Computed values

Task: estimate the r²SCAN+rVV10 result for an O atom (in C2H5O3Zn; bonded to 2 O) of the adsorbed product of the step O-ZnEt* + O3 → O-Zn(OOOEt)* (earlier: ZnEt2 binds at O-H and loses Et as C2H6) on (0001)-oriented wurtzite-phase ZnO, surface-hydroxylated to 5.6 bridging OH groups/nm² (coverage 0.92 per nm²) (remark: the slab has an unscreened polarization field; the product may have lower forms).
Answer: shortest bond length O-O 1.42 Å, longest bond length O-O 1.47 Å and height above the adsorbate-free surface's top heavy atom 3.4 Å